Compound	System	Method	dNN(Mo–Sb) at q = +1 [Å]	off-center displacement of Mo (charge state +1) [Å]	dNN(Mo–Sb) at q = 0 [Å]	off-center displacement of Mo (charge state 0) [Å]	dNN(Mo–Sb) at q = -1 [Å]	off-center displacement of Mo (charge state -1) [Å]
GaSb (gallium antimonide)	substitutional Mo on the Ga site (MoGa)	DD-RSH-CAM	2.65	0.17	2.66	0.06	2.67	0.03